First-principles data

At the HSE06 level, a gallium substitutional on silicon (Ga$_\text{Si}$) in 3C-SiC (net spin 1 μB at charge 0 and 0 μB at charge -1) shows a total mass-weighted distortion ΔQ (0/-1) of 0.85 amu^½ Å and a maximum atomic displacement between charge states 0 and -1 of 0.08 Å.

At the HISS level, the carbon–lanthanum complex (C$_\text{O}$–La$_\text{Hf}$) in monoclinic HfO$_{2}$ (P2$_{1}$/c) (on the O site with 3 Hf neighbours at a mean 2.08 Å, net spin 1 μB at charge +2 and 2 μB at charge +1, in a metastable form at charge +1) (remark: it has rearranged away from the named sites; one charge is never the lowest (negative U)) shows a total mass-weighted distortion ΔQ (+2/+1) of 2.90 amu^½ Å and a maximum atomic displacement between charge states +2 and +1 of 0.20 Å.

According to DD-r²SCAN, the platinum–antimony complex (Pt$_\text{Si}$–Sb$_\text{Si}$) in c-Si (net spin 1 μB at charge 0 and 0 μB at charge -1) (remark: the spin is unsure) has a total mass-weighted distortion ΔQ (0/-1) of 4.90 amu^½ Å and a maximum atomic displacement between charge states 0 and -1 of 0.29 Å.

At the HSE06 level, the aluminum–vacancy complex (Al$_\text{Si}$–V$_\text{O}$) in alpha-quartz SiO$_{2}$ (net spin 1 μB at charge 0 and 0 μB at charge -1) (remark: one charge is never the lowest (negative U)) shows a total mass-weighted distortion ΔQ (0/-1) of 2.81 amu^½ Å and a maximum atomic displacement between charge states 0 and -1 of 0.37 Å.

At the r2SCAN level, a phosphorus substitutional on aluminum (P$_\text{Al}$) in w-AlN (net spin 1 μB at charge -3 and 0 μB at charge -4) (remark: one charge is never the lowest (negative U); an unsure charge correction; one charge would lose its carrier to a band) shows a total mass-weighted distortion ΔQ (-3/-4) of 1.45 amu^½ Å and a maximum atomic displacement between charge states -3 and -4 of 0.20 Å.

According to HSE06, the tantalum interstitial (Ta$_\text{i}$) in corundum (Al$_{2}$O$_{3}$) (net spin 0 μB at charge +3 and 1 μB at charge +2, in a metastable form at charge +2) (remark: one charge is never the lowest (negative U); it has rearranged away from the named sites) has a total mass-weighted distortion ΔQ (+3/+2) of 1.47 amu^½ Å and a maximum atomic displacement between charge states +3 and +2 of 0.10 Å.